formula & method & remark & rate per path of hopping in the easiest direction (250 °C) [s⁻¹] & rate per path of hopping in the easiest direction (400 °C) [s⁻¹] \\
\hline
one In atom adsorbed on Si(111) with each topmost Si atom capped by a single Cl & transition-state theory on PBEsol with r2SCAN+rVV10's prefactor & the same calculation in r2SCAN+rVV10 missed its lab check on barriers; only a scale, as the barrier is under 3 kT & 6.8e+10 & 1.3e+11 \\